## rhombohedral LaYLuAlO$_6$ [R3, #146], SL with (m, n) = (2, 2)
SevenNet-0 (machine-learned potential) results
ΔE$_f$: -3.32 eV/atom

## TiSi2C3 [P63mc]
DFT (LDA) results
ΔE$_f$: -0.14 eV/atom

## NiNbMo2 [Fm-3m]
PET-OMat-S (machine-learned potential) results
ΔE$_f$: 0.22 eV/atom

## tetragonal CsSnBrICl [P4/mmm, #123], SL with (m, n) = (1, 1)
DFT-PBEsol results
ΔE$_f$: -1.28 eV/atom

## monoclinic ordered Ta$_{0.5}$Nb$_{0.5}$MoS$_4$ [Pm, #6], SL with (m, n) = (1, 1)
DFT-r2SCAN results
remark: doubtful: it includes the strain energy of another functional's geometry
ΔE$_f$: -1.07 eV/atom

## orthorhombic NiGe [Pnma, #62]
DFT-PBE results
ΔE$_f$: -0.31 eV/atom

## tetragonal ordered Cs$_{0.5}$Na$_{0.5}$Au [P4/mmm, #123]
DFT-r2SCAN results
ΔE$_f$: -0.29 eV/atom

## Fe2NiB3 [Cmcm]
MACE-MPA-0 (machine-learned potential) results
ΔE$_f$: -0.31 eV/atom